Calculated properties

At the r2SCAN level, the point defect H_N in Si2CN4 (space group Aea2) (lattice site of multiplicity 8 and Wyckoff letter b, bonded to 1 C, bond lengths averaging 1.21 Å) shows a nearest-neighbour H–Si distance, charge state -3 of 1.47 Å and a Δr(H) from the lattice site, q = -3 of 0.96 Å.